We ran r2SCAN+SOC on AgCu<sub>5</sub> in Cmmm and found that its formation enthalpy is 0.07 eV atom⁻¹.
We ran BEEF-vdW on the (11-20) surface of CsLaTe2 in R-3m (14.1 Å film) and found that its conduction band minimum below the vacuum level is 2.79 eV.
When the neutral Vac<sub>Mn</sub> defect (12-fold site) in Mn<sub>4</sub>C in Pm-3m (40-atom cell) is calculated with r2SCAN meta-GGA, the density of electronic states g(E) within roughly 0.4 eV on either side of the Fermi level is 0.768 states/eV per atom and the spin polarization around the Fermi energy is -29.76 %.
When Pb<sub>3</sub>GeSn<sub>8</sub>S<sub>8</sub>Te<sub>2</sub>Se<sub>2</sub> in Cm is calculated with PET-MAD-S 1.6 (machine-learned potential), the formation enthalpy is -0.43 eV atom⁻¹.
We ran MS0 on the Cr<sub>B</sub> defect in AgBC<sub>4</sub>N<sub>4</sub> in P-43m (1 in 4) and found that its net spin magnetic moment per cell is 3 μ_B and its highest spin moment of any atom is 2.737 μ_B.
We ran HSE06 hybrid DFT on Mg<sub>2</sub>HgZnS<sub>4</sub> in R3m and found that its computed largest energy gap near the Fermi level is 2.090 eV and its computed E<sub>gap</sub> (HOMO-LUMO) is 2.090 eV.
When Ta<sub>4</sub>CoNiAl<sub>6</sub> in P2/m is calculated with r2SCAN meta-GGA, the mass per unit volume is 9.529 g cm⁻³, the mean nearest-neighbor separation is 2.587 Å, the average distance between Ni and its 6 nearest neighbours is 2.455 Å and the average distance between Co and its 6 nearest neighbours is 2.443 Å.
We ran DFT-LDA on the neutral Vac<sub>Pt</sub> defect (11-fold site) in Pt<sub>4</sub>Sn in C2/c (30-atom cell, Pt-rich) (remark: doubtful: it includes the strain energy of another functional's geometry) and found that its ΔE<sub>f</sub> is 1.45 eV.
When the (110) surface of La5PtZn4 in P4/mmm (10.5 Å film) is calculated with GGA-PBEsol, the work function φ is 2.90 eV.
We ran vdW-DF3-opt1 on the Ti<sub>2</sub>RhSi<sub>2</sub> (100) surface in P4/mbm (6.1 Å film) and found that its density of electronic states g(E) within roughly 0.2 eV on either side of the Fermi level is 0.836 states/eV per atom.
We ran MACE-MPA-0 (machine-learned potential) on the P<sub>S</sub> defect in Ge<sub>4</sub>SSe<sub>3</sub> in P2<sub>1</sub> (1 in 4) (remark: doubtful: it includes the strain energy of another functional's geometry) and found that its substitution energy is 1.05 eV.
We ran HSE06 hybrid DFT on BaCaAsP in P3m1 and found that its volume per atom is 30.2 Å³ per atom.